DFT results

HSE06 at r2SCAN's lattice run on AlN, C(Al), charge state +1, C_3v symmetry finished: average distance between the defect C atom and 4 neighboring N atoms = 1.567 Å